Relaxed structures from a DFT study of an extra F atom in amorphous Ti47N33O20

They can include metastable forms, forms that only their symmetry keeps from distorting, and reference structures, such as a clean host or a free molecule. Many lattices were held, and may come from another functional. Learned potentials proposed many of the starting structures, and made any amorphous part.

A cell of the glass with one added F atom (1 F, 40 N, 24 O and 56 Ti atoms), relaxed in r2SCAN:
121
Lattice="10.646 -0.0632 -0.068 -0.0619 10.9038 0.0341 -0.0683 0.033 10.945" pbc="T T T"
Ti 1.4 0.053 0.346
Ti 9.915 8.89 0.281
O 9.603 2.211 0.401
Ti 5.408 3.999 0.435
Ti 5.403 0.251 0.697
N 1.489 8.972 0.694
Ti 8.176 0.897 0.908
O 1.036 4.552 0.914
O 7.357 2.831 1.08
Ti 3.432 2.161 1.23
O 3.47 7.129 1.197
Ti 1.333 7.086 1.402
N 3.36 0.196 1.495
N 6.53 5.565 1.453
Ti 8.848 6.554 1.474
Ti 5.32 7.175 1.472
O 8.8 10.059 1.547
Ti 0.601 2.609 1.588
N 5.432 9.188 1.571
Ti 3.191 9.098 1.795
Ti 2.814 4.655 1.911
N 0.527 0.543 2.061
N 10.267 7.917 2.133
N 6.808 0.564 2.326
N 4.656 3.58 2.288
Ti 7.103 9.5 2.542
Ti 6.31 2.454 2.599
O 7.843 7.71 2.819
N 2.189 2.764 2.879
O 1.971 6.093 3.047
Ti 10.265 9.898 2.986
O 10.003 3.002 3.137
O 9.29 5.536 3.136
Ti 4.872 0.005 3.218
Ti 2.146 0.647 3.156
Ti 5.654 5.104 3.252
O 5.21 7.052 3.553
N 3.074 9.685 3.813
Ti 9.817 7.213 3.971
Ti 3.934 2.749 4.067
Ti 1.963 7.894 4.103
O 8.935 10.656 4.146
Ti 8.727 4.007 4.223
Ti 0.869 2.872 4.338
N 6.252 9.593 4.276
N 5.558 1.667 4.46
Ti 6.993 7.352 4.51
Ti 7.294 0.651 4.57
N 0.409 9.022 4.717
Ti 2.552 5.333 4.782
N 6.996 5.395 4.907
N 1.038 1.015 4.984
N 4.415 4.432 5.008
Ti 4.535 8.741 5.022
O 0.677 6.519 5.243
Ti 6.375 3.433 5.428
N 3.289 7.141 5.439
N 8.3 2.081 5.526
N 8.605 7.72 5.518
Ti 1.892 10.237 5.66
Ti 9.815 0.518 5.828
N 1.69 3.892 5.902
Ti 4.977 6.113 5.915
O 3.446 2.013 5.981
N 9.47 4.424 6.026
N 5.946 7.828 6.25
O 3.992 10.072 6.304
Ti 10.336 8.284 6.433
O 6.763 0.115 6.491
Ti 5.113 1.109 6.472
Ti 8.207 5.879 6.606
Ti 7.404 9.201 6.59
Ti 1.596 2.071 6.792
Ti 0.413 5.352 6.753
Ti 3.736 3.822 6.889
Ti 8.948 2.82 7.153
N 5.651 2.865 7.309
Ti 2.654 7.021 7.349
N 9.301 9.892 7.253
O 2.183 0.293 7.385
N 10.499 1.548 7.511
N 1.464 8.704 7.534
N 9.841 6.578 7.67
N 4.396 5.672 7.889
Ti 6.147 4.658 8.114
Ti 5.633 7.491 8.231
Ti 3.538 9.957 8.244
Ti 0.437 10.392 8.228
O 1.551 5.484 8.326
O 4.701 0.709 8.353
O 2.644 2.976 8.409
N 7.308 6.284 8.419
N 7.007 9.11 8.536
Ti 8.582 7.781 8.825
N 3.618 8.046 8.76
N 8.285 2.001 8.904
Ti 8.272 10.843 8.937
Ti 6.166 1.967 9.207
O 10.326 3.881 9.272
Ti 3.151 1.471 9.476
Ti 10.381 1.852 9.532
O 10.45 8.126 9.531
Ti 10.55 5.923 9.607
O 2.219 10.487 9.634
Ti 1.782 8.459 9.702
N 6.592 3.954 9.838
Ti 3.812 6.306 9.938
Ti 1.746 4.096 10.043
N 10.085 10.769 10.009
F 4.577 9.931 10.171
Ti 8.438 3.503 10.341
N 6.984 0.246 10.427
Ti 7.003 6.016 10.447
O 1.697 6.616 10.437
N 5.475 7.305 10.355
Ti 6.514 9.001 10.438
N 4.698 2.015 10.633
N 1.622 2.13 10.777
O 8.947 5.34 10.828
N 3.492 4.511 10.921
N 8.106 7.824 10.88

A cell of the glass after its guest was taken out (40 N, 24 O and 56 Ti atoms), relaxed in r2SCAN:
120
Lattice="10.646 -0.0632 -0.068 -0.0619 10.9038 0.0341 -0.0683 0.033 10.945" pbc="T T T"
Ti 1.357 0.048 0.291
Ti 9.927 8.874 0.282
O 9.594 2.184 0.393
Ti 5.416 4.003 0.447
N 1.484 8.978 0.712
Ti 5.403 0.281 0.762
Ti 8.14 0.885 0.893
O 1.04 4.558 0.9
O 7.351 2.822 1.083
Ti 3.419 2.186 1.222
O 3.465 7.12 1.207
N 5.414 9.18 1.34
N 6.532 5.56 1.446
Ti 1.337 7.081 1.399
Ti 5.322 7.166 1.434
N 3.411 0.225 1.545
Ti 8.841 6.535 1.489
O 8.748 10.039 1.532
Ti 0.586 2.601 1.581
Ti 3.206 9.119 1.783
Ti 2.81 4.668 1.913
N 0.525 0.532 2.046
N 10.252 7.912 2.132
N 4.647 3.588 2.3
N 6.781 0.56 2.357
Ti 7.016 9.491 2.504
Ti 6.307 2.456 2.608
O 7.806 7.718 2.796
N 2.177 2.772 2.87
Ti 10.234 9.893 2.96
Ti 2.128 0.665 3.144
O 9.997 3.013 3.116
O 1.965 6.104 3.056
O 9.271 5.544 3.154
Ti 4.813 0.078 3.333
Ti 5.645 5.111 3.258
O 5.197 7.068 3.54
N 3.071 9.681 3.79
Ti 9.824 7.223 3.971
Ti 3.909 2.769 4.082
Ti 1.962 7.904 4.112
O 8.927 10.66 4.147
Ti 8.711 3.989 4.227
N 6.178 9.608 4.223
Ti 0.863 2.907 4.33
Ti 7.282 0.645 4.549
N 5.542 1.688 4.489
Ti 6.986 7.357 4.504
N 0.411 9.05 4.696
Ti 2.554 5.35 4.794
N 6.993 5.404 4.908
N 1.036 1.056 4.986
N 4.416 4.442 5.022
Ti 4.522 8.717 5.001
O 0.662 6.54 5.238
Ti 6.356 3.438 5.439
N 8.291 2.085 5.515
N 3.274 7.14 5.465
N 8.614 7.737 5.499
Ti 1.898 10.278 5.646
Ti 9.821 0.518 5.811
N 1.696 3.909 5.902
Ti 4.977 6.12 5.934
O 3.444 2.014 6.019
N 9.475 4.418 6.022
N 5.955 7.839 6.246
O 3.974 10.129 6.225
Ti 10.376 8.272 6.42
O 6.764 0.093 6.477
Ti 5.118 1.092 6.516
Ti 8.204 5.876 6.594
Ti 7.431 9.187 6.602
Ti 1.58 2.1 6.791
Ti 0.416 5.359 6.754
Ti 3.751 3.814 6.902
Ti 8.917 2.824 7.147
N 9.308 9.887 7.245
N 5.643 2.838 7.344
Ti 2.699 6.998 7.397
O 2.146 0.345 7.457
N 10.467 1.559 7.489
N 1.533 8.758 7.547
N 9.861 6.585 7.654
N 4.407 5.695 7.909
Ti 6.153 4.652 8.121
Ti 3.422 9.88 8.088
Ti 5.657 7.519 8.248
Ti 0.397 10.404 8.194
O 1.558 5.475 8.341
O 4.706 0.56 8.404
O 2.646 2.985 8.414
N 7.324 6.275 8.411
N 7.032 9.094 8.542
Ti 8.617 7.764 8.798
N 3.666 8.105 8.832
N 8.276 1.981 8.912
Ti 8.27 10.825 8.961
Ti 6.167 1.939 9.215
O 10.33 3.87 9.273
Ti 3.155 1.467 9.471
Ti 10.384 1.846 9.517
O 10.47 8.093 9.541
Ti -0.079 5.976 9.69
Ti 1.792 8.481 9.735
N 6.588 3.943 9.843
O 2.515 10.452 9.778
Ti 3.82 6.312 9.948
Ti 1.756 4.094 10.033
N 10.131 10.753 10.013
Ti 8.436 3.486 10.343
N 5.51 7.316 10.336
N 6.904 0.205 10.402
Ti 7.023 6.001 10.438
O 1.717 6.628 10.437
Ti 6.62 8.972 10.469
N 4.687 1.997 10.628
N 1.637 2.115 10.766
O 8.953 5.317 10.838
N 3.496 4.502 10.922
N 8.139 7.786 10.871

A cell of the glass with one added F atom (1 F, 40 N, 24 O and 56 Ti atoms), relaxed in r2SCAN:
121
Lattice="10.646 -0.0632 -0.068 -0.0619 10.9038 0.0341 -0.0683 0.033 10.945" pbc="T T T"
N 3.622 4.439 0.063
Ti 9.877 8.987 0.206
Ti 1.322 0.065 0.294
O 9.62 2.148 0.33
Ti 5.508 3.988 0.545
Ti 5.372 0.261 0.625
N 1.516 9.004 0.692
Ti 8.082 0.967 0.833
O 1.08 4.514 0.952
O 3.51 7.219 1.134
Ti 3.427 2.196 1.19
O 7.464 2.898 1.186
N 3.431 0.241 1.527
N 6.568 5.605 1.488
Ti 8.735 6.618 1.472
Ti 1.347 7.167 1.458
Ti 5.359 7.229 1.52
O 8.736 10.124 1.465
Ti 0.605 2.62 1.57
N 5.471 9.238 1.692
Ti 3.227 9.162 1.836
Ti 2.838 4.652 1.977
N 10.212 7.93 1.989
N 0.562 0.571 2.057
N 6.646 0.642 2.164
N 4.816 3.44 2.353
Ti 7.159 9.666 2.663
N 2.238 2.745 2.841
O 7.803 7.794 2.811
Ti 10.238 9.893 2.825
Ti 6.596 2.48 2.926
O 9.329 5.633 3.046
Ti 2.178 0.639 3.143
O 10.082 3.114 3.114
O 2.016 6.15 3.054
Ti 5.658 5.108 3.241
Ti 4.947 -0.002 3.276
O 5.196 7.082 3.607
Ti 9.812 7.308 3.914
N 3.099 9.711 3.853
O 8.841 10.674 4.008
Ti 3.961 2.737 4.077
Ti 8.71 4.17 4.166
Ti 1.935 7.933 4.17
Ti 0.912 2.877 4.293
Ti 6.999 7.378 4.519
N 6.329 9.635 4.454
N 5.538 1.587 4.573
N 7.869 2.533 4.698
N 0.337 9.155 4.748
Ti 2.554 5.333 4.781
Ti 7.376 0.619 4.903
N 1.147 1.018 4.95
N 6.987 5.418 4.91
N 4.388 4.429 5.034
Ti 4.548 8.726 5.038
O 0.619 6.552 5.251
Ti 6.247 3.562 5.534
N 3.265 7.142 5.484
N 8.618 7.647 5.529
Ti 10.054 0.004 5.65
Ti 1.978 10.253 5.689
N 1.658 3.878 5.9
Ti 4.96 6.122 5.92
O 3.406 2.018 6.003
N 9.42 4.261 6.06
N 5.942 7.801 6.283
O 4.037 10.068 6.349
Ti 10.39 8.122 6.439
Ti 5.058 1.124 6.528
Ti 8.173 5.827 6.606
Ti 7.4 9.175 6.577
Ti 0.367 5.273 6.72
O 6.875 0.229 6.785
Ti 1.518 2.031 6.762
Ti 8.77 2.483 6.779
Ti 3.65 3.835 6.917
N 10.385 1.368 7.319
N 9.321 9.662 7.323
O 2.192 0.295 7.425
N 5.56 2.878 7.362
Ti 2.662 6.962 7.403
N 1.484 8.669 7.594
N 9.828 6.506 7.682
N 4.366 5.653 7.902
Ti 6.086 4.664 8.158
Ti 0.436 10.34 8.227
O 1.53 5.455 8.305
Ti 5.62 7.476 8.265
Ti 3.533 9.915 8.278
O 4.676 0.673 8.409
O 2.57 2.967 8.411
N 7.293 6.266 8.411
N 6.965 9.074 8.542
N 8.297 2.063 8.773
Ti 8.606 7.795 8.772
N 3.627 8.003 8.81
Ti 8.194 10.82 8.768
Ti 6.174 1.962 9.213
O 10.392 3.856 9.341
Ti 10.307 1.851 9.373
Ti 3.117 1.477 9.461
Ti -0.075 5.934 9.585
O 10.45 7.997 9.614
Ti 1.8 8.415 9.747
O 2.246 10.478 9.665
N 6.623 3.941 9.869
N 10.099 10.769 9.956
Ti 1.781 4.108 10.094
Ti 3.825 6.335 10.098
F 4.583 9.857 10.223
N 6.958 0.278 10.318
Ti 8.476 3.509 10.367
Ti 7.012 6.01 10.439
N 5.524 7.324 10.406
Ti 6.566 9.03 10.442
O 1.664 6.554 10.482
N 4.706 2.006 10.63
N 1.639 2.126 10.784
O 8.973 5.37 10.838
N 8.124 7.843 10.824

A cell of the glass after its guest was taken out (40 N, 24 O and 56 Ti atoms), relaxed in r2SCAN:
120
Lattice="10.646 -0.0632 -0.068 -0.0619 10.9038 0.0341 -0.0683 0.033 10.945" pbc="T T T"
N 3.603 4.445 0.068
Ti 9.951 8.945 0.198
Ti 1.373 0.072 0.254
O 9.613 2.124 0.319
Ti 5.493 4.001 0.547
Ti 5.349 0.246 0.628
N 1.487 9.004 0.725
Ti 8.045 0.965 0.795
O 1.07 4.535 0.933
O 3.514 7.231 1.126
Ti 3.42 2.208 1.184
O 7.467 2.889 1.195
Ti 8.839 6.615 1.444
Ti 1.317 7.132 1.418
O 8.729 10.113 1.388
N 6.547 5.602 1.481
Ti 5.376 7.237 1.49
N 5.495 9.243 1.492
N 3.471 0.259 1.586
Ti 0.598 2.596 1.559
Ti 3.218 9.16 1.829
N 0.582 0.552 2.033
Ti 2.8 4.649 1.975
N 6.575 0.65 2.127
N 10.223 7.98 2.065
N 4.812 3.438 2.363
Ti 7.184 9.715 2.671
N 2.226 2.749 2.842
O 7.773 7.81 2.764
Ti 10.214 9.918 2.829
Ti 6.586 2.47 2.939
O 10.071 3.107 3.109
O 9.342 5.642 3.052
O 2.012 6.161 3.053
Ti 2.173 0.643 3.157
Ti 5.638 5.109 3.243
Ti 4.939 0.019 3.322
O 5.174 7.1 3.574
N 3.091 9.694 3.838
Ti 9.818 7.302 3.931
O 8.783 10.666 3.965
Ti 3.947 2.737 4.091
Ti 8.677 4.172 4.16
Ti 1.929 7.936 4.176
Ti 0.895 2.877 4.293
N 6.298 9.625 4.437
Ti 6.984 7.381 4.474
N 5.527 1.584 4.597
N 7.862 2.525 4.707
N 0.32 9.171 4.721
Ti 2.524 5.336 4.802
Ti 7.356 0.617 4.949
N 6.973 5.416 4.89
N 1.138 1.02 4.963
N 4.37 4.433 5.04
Ti 4.529 8.709 5.039
O 0.605 6.546 5.239
Ti 6.226 3.559 5.549
N 3.248 7.129 5.502
N 8.605 7.649 5.503
Ti 10.035 -0.006 5.637
Ti 1.963 10.251 5.737
N 1.631 3.863 5.91
Ti 4.946 6.117 5.94
O 3.379 1.991 6.039
N 9.399 4.274 6.056
N 5.936 7.784 6.281
O 4.021 10.111 6.297
Ti 10.413 8.097 6.412
Ti 5.052 1.124 6.57
Ti 8.158 5.844 6.592
Ti 7.39 9.156 6.557
Ti 0.357 5.27 6.749
O 6.857 0.209 6.82
Ti 1.481 2.026 6.779
Ti 8.758 2.496 6.762
Ti 3.645 3.813 6.921
N 10.335 1.337 7.303
N 9.274 9.617 7.293
N 5.54 2.87 7.395
Ti 2.685 6.936 7.446
N 1.581 8.724 7.519
O 2.113 0.328 7.606
N 9.833 6.513 7.679
N 4.37 5.673 7.916
Ti 3.411 9.862 8.146
Ti 6.079 4.677 8.171
Ti 0.326 10.251 8.224
O 1.531 5.458 8.328
Ti 5.648 7.535 8.301
O 4.673 0.561 8.44
O 2.566 2.979 8.418
N 7.299 6.268 8.404
N 6.964 9.068 8.559
Ti 8.658 7.821 8.727
Ti 8.146 10.819 8.72
N 8.287 2.059 8.779
N 3.677 8.053 8.857
Ti 6.172 1.956 9.225
Ti 3.146 1.464 9.446
Ti 10.301 1.831 9.359
O 10.394 3.854 9.35
O -0.104 8.234 9.533
Ti -0.093 5.979 9.675
Ti 1.853 8.477 9.791
N 6.612 3.945 9.878
O 2.706 10.428 9.934
N 10.18 10.793 9.964
Ti 1.774 4.101 10.072
Ti 3.851 6.353 10.111
N 6.873 0.233 10.279
Ti 8.454 3.484 10.376
Ti 7.039 6.013 10.436
N 5.573 7.377 10.396
O 1.696 6.599 10.468
Ti 6.71 9.005 10.516
N 4.7 2.01 10.626
N 1.658 2.119 10.769
O 8.957 5.32 10.849
N 8.231 7.798 10.782

A cell of the glass after its guest was taken out (40 N, 24 O and 56 Ti atoms), relaxed in r2SCAN:
120
Lattice="10.646 -0.0632 -0.068 -0.0619 10.9038 0.0341 -0.0683 0.033 10.945" pbc="T T T"
Ti 1.372 0.05 0.283
Ti 9.934 8.89 0.271
O 9.597 2.181 0.372
Ti 5.417 4.013 0.439
N 1.49 8.981 0.735
Ti 5.397 0.278 0.76
Ti 8.132 0.893 0.889
O 1.043 4.546 0.907
O 7.352 2.82 1.074
Ti 3.427 2.196 1.222
O 3.449 7.118 1.222
N 5.423 9.17 1.33
N 6.549 5.575 1.434
Ti 1.323 7.085 1.408
Ti 5.309 7.157 1.414
Ti 8.852 6.547 1.462
O 8.732 10.039 1.528
N 3.434 0.235 1.587
Ti 0.584 2.594 1.577
Ti 3.2 9.12 1.812
Ti 2.808 4.691 1.915
N 0.535 0.526 2.054
N 10.262 7.923 2.139
N 4.635 3.608 2.295
N 6.768 0.561 2.365
Ti 7.004 9.493 2.509
Ti 6.283 2.458 2.586
O 7.838 7.731 2.813
N 2.178 2.763 2.854
Ti 10.217 9.901 2.933
O 10.005 3.003 3.119
O 9.272 5.537 3.128
O 1.945 6.122 3.071
Ti 2.132 0.646 3.166
Ti 5.644 5.124 3.242
Ti 4.815 0.086 3.35
O 5.197 7.077 3.534
N 3.059 9.703 3.826
Ti 9.77 7.204 3.95
Ti 3.884 2.783 4.074
O 8.91 10.726 4.117
Ti 8.697 3.971 4.225
Ti 1.897 7.951 4.153
N 6.192 9.607 4.245
Ti 0.874 2.894 4.323
Ti 7.276 0.683 4.541
N 5.525 1.705 4.486
Ti 6.983 7.363 4.505
Ti 2.522 5.364 4.806
N 0.331 9.192 4.762
N 6.983 5.408 4.906
N 1.116 1.049 5
N 4.388 4.454 5.018
Ti 4.509 8.713 4.99
O 0.614 6.589 5.244
N 8.193 2.225 5.401
Ti 6.304 3.474 5.434
N 3.254 7.148 5.459
N 8.605 7.71 5.521
Ti 1.958 10.28 5.733
Ti 10.007 0.185 5.756
N 1.678 3.887 5.911
Ti 4.956 6.131 5.918
O 3.437 2.008 6.043
N 9.483 4.399 6.016
N 5.939 7.843 6.244
O 4.006 10.125 6.26
Ti 10.404 8.176 6.425
O 6.803 0.138 6.474
Ti 5.121 1.112 6.521
Ti 8.21 5.862 6.59
Ti 7.388 9.202 6.58
Ti 1.554 2.073 6.804
Ti 0.434 5.338 6.774
Ti 3.725 3.816 6.903
Ti 8.906 2.774 7.045
N 5.632 2.858 7.338
N 9.298 9.725 7.324
N 10.413 1.439 7.415
Ti 2.688 7.005 7.391
N 1.567 8.757 7.545
O 2.158 0.351 7.579
N 9.858 6.562 7.688
N 4.413 5.693 7.895
Ti 6.16 4.666 8.11
Ti 3.459 9.887 8.128
Ti 5.66 7.533 8.244
Ti 0.374 10.314 8.248
O 4.736 0.574 8.403
O 2.624 2.984 8.416
O 1.575 5.481 8.355
N 7.319 6.303 8.387
N 6.98 9.119 8.534
Ti 8.648 7.839 8.75
N 3.679 8.09 8.832
N 8.279 1.985 8.876
Ti 8.257 10.83 8.949
Ti 6.159 1.953 9.214
O 10.371 3.851 9.271
Ti 3.15 1.447 9.457
Ti 10.387 1.828 9.49
O 10.512 8.156 9.512
Ti -0.089 6.002 9.679
N 6.597 3.955 9.833
Ti 1.836 8.49 9.772
Ti 3.818 6.3 9.93
O 2.653 10.421 9.889
Ti 1.758 4.069 10.045
N 10.13 10.768 10.039
Ti 8.446 3.478 10.313
N 5.516 7.31 10.328
N 6.902 0.216 10.395
Ti 7.042 6.009 10.416
O 1.705 6.632 10.45
Ti 6.624 8.972 10.464
N 4.685 2.007 10.623
N 1.644 2.107 10.766
O 8.962 5.316 10.81
N 8.161 7.799 10.838
N 3.491 4.501 10.92
